{"compound": "NbInO2", "space_group": "No. 166", "method": "PBEsol", "lattice parameter a [Å]": 2.989, "cell parameter along the c axis [Å]": 22.11, "theoretical density [g cm⁻³]": 6.980, "average nearest-neighbor distance [Å]": 2.328}
{"compound": "Y2MgGeS6", "space_group": "No. 187", "system": "at 2 GPa", "method": "PBE", "lattice parameter a [Å]": 4.203, "cell parameter along the c axis [Å]": 15.01, "theoretical density [g cm⁻³]": 3.377, "average nearest-neighbor distance [Å]": 2.492, "shortest center-to-vertex distance in the Ge coordination polyhedron [Å]": 2.373, "maximum distance from Ge to its first-shell neighbors [Å]": 2.426}
{"compound": "InGaO3", "space_group": "No. 155", "system": "-1.5% uniaxial strain along [0001]", "method": "r²SCAN", "lattice parameter a [Å]": 5.300, "cell parameter along the c axis [Å]": 13.72, "theoretical density [g cm⁻³]": 6.939, "average nearest-neighbor distance [Å]": 2.026, "shortest center-to-vertex distance in the In coordination polyhedron [Å]": 2.088, "maximum distance from In to its first-shell neighbors [Å]": 2.276}
{"compound": "SnRb2GeI6", "space_group": "No. 123", "method": "PBEsol", "lattice parameter a [Å]": 6.003, "cell parameter along the c axis [Å]": 11.97, "theoretical density [g cm⁻³]": 4.325, "average nearest-neighbor distance [Å]": 3.191}